DFT results

rev-vdW-DF2 gives MoVTe2Se2 (space group P3m1, #156) (+1% equibiaxial strain in (0001)) a magnetization M of 0.1 μB per atom.

DFT-PBE predicts that SmSbTe (space group P4/nmm, #129) (+2% equibiaxial strain in (110)) has a magnetization M of 1.8 μB per atom.

DFT (LDA) gives Ti2Si3C3Sn2 (space group R3m, #160) a magnetization M of 0.0 μB per atom.

DFT-PBEsol predicts that MnGaSe2I (space group P2/m, #10) (remark: not the ground state) has a magnetization M of 0.9 μB per atom.

DFT-PBEsol predicts that FeCo2Ni intermetallic (space group P4/mmm, #123) (+0.5% equibiaxial strain in (100)) has a magnetization M of 1.6 μB per atom.

hybrid DFT (HSE06) predicts that the manganese oxide MnO (space group P4_2/mmc, #131) (remark: not the ground state) has a magnetization M of 1.7 μB per atom.

DFT-PBEsol gives Ni2MnGa (space group Fm-3m) (-1.5% uniaxial strain along [111]) a magnetization M of 1.0 μB per atom. Experimentally, unstrained Ni2MnGa (Fm-3m) has a saturation moment per atom of 1.05 μB.

DFT-PBE predicts that RuFe5Pt2 intermetallic (space group Cmmm, #65) has a magnetization M of 1.7 μB per atom.

rSCAN predicts that TaNbCo4 intermetallic (space group F-43m, #216) (ferromagnetic configuration) (remark: doubtful) has a magnetization M of 1.0 μB per atom.

DFT-PBEsol gives Cu2ZnPbO4 (space group P-3m1) (remark: doubtful) a magnetization M of 0.1 μB per atom.

LAK gives WVF6Cl2 (space group Fm-3m, #225) a magnetization M of 0.3 μB per atom.

DFT (LDA) gives AgCo3 (space group Pmmm) (on the lattice of FeCo3) a magnetization M of 1.2 μB per atom.

DFT-PBEsol predicts that Na2Ti2Sb2O (space group I4/mmm, #139) (-1.2% equibiaxial strain in (001)) has a magnetization M of 0.0 μB per atom.

WC predicts that LaFeAl2O6 (space group Fm-3m) (remark: not the ground state) has a magnetization M of 0.5 μB per atom.

DFT-PBEsol gives FeIrPtNi intermetallic (space group P2/m, #10) (remark: not the ground state) a magnetization M of 1.0 μB per atom.

hybrid DFT (HSE06) gives BaFe2TiO6 (space group R3) (on the lattice of BaFe2HfO6) a magnetization M of 0.0 μB per atom.

hybrid DFT (HSE06) predicts that WVS2Te2 (space group P3m1, #156) (in the unit cell of WMoS2Te2) has a magnetization M of 0.2 μB per atom.

DFT (r2SCAN) predicts that Hf2ZrVO8 (space group Cmmm) (-3.6% biaxial strain in the (001) plane) has a magnetization M of 0.1 μB per atom.

DFT-PBE gives EuCO3 (space group R3m, #160) (P = 6 GPa) a magnetization M of 1.4 μB per atom.

rSCAN gives cubic perovskite CaRuO3 a magnetization M of 0.4 μB per atom.

DFT (LDA) gives Ir (space group Im-3m) (remark: doubtful) a magnetization M of 0.0 μB per atom.

DFT-PBEsol gives the hafnium titanium vanadium nitride Hf2TiVN4 (space group Cmmm, #65) (+1% equibiaxial strain in (001)) a magnetization M of 0.1 μB per atom.

DFT-PBEsol gives VMoN2 (space group P4/mmm) (remark: doubtful) a magnetization M of 0.1 μB per atom.

DFT (r2SCAN) gives fcc Fe (remark: not the ground state) a magnetization M of 2.8 μB per atom. When Fe (fcc, Fm-3m) is measured, the saturation moment per atom is 2.5 μB (film, metastable fcc, epitaxial, high-spin, lattice constant 3.65 A).

WC predicts that VMoSSeTe2 (space group P3m1, #156) (P = 0.5 GPa) has a magnetization M of 0.1 μB per atom.

PBE+U gives Li5CoOF5 (space group Cmmm, #65) a magnetization M of 0.2 μB per atom.

DFT-PBEsol predicts that the chromium iron nickel phosphide CrFeNi2P2 (space group P-62m, #189) has a magnetization M of 0.5 μB per atom.

PBE+U gives Na2CoO2F (space group P-3m1, #164) a magnetization M of 0.0 μB per atom.

DFT-PBE predicts that Ir5CoAl6 intermetallic (space group Cmmm, #65) (ε = +2% along [100], all other strain components zero) has a magnetization M of 0.1 μB per atom.

rev-vdW-DF2 predicts that the manganese nickel nitride Mn3NiN (space group P4/mmm, #123) has a magnetization M of 0.9 μB per atom.

rVV10 predicts that the rhenium telluride ReTe2 (space group Pa-3, #205) has a magnetization M of 0.3 μB per atom.

DFT-PBEsol gives CoMnAs2 (space group Pmn21) a magnetization M of 0.3 μB per atom.